DFT results

Crystal	System	Theory	E$_{a}$ relative to separately adsorbed reactants [eV]
the reaction Ru(cymene)(chd)* + O* → Ru(cyclo[C(C(CH3)2)CHCHC(CH3)CHCH])(chd)* + OH* on Ru(10-11)	chd: 1,3-cyclohexadiene, cymene: p-cymene	RPBE//rev-vdW-DF2	1.54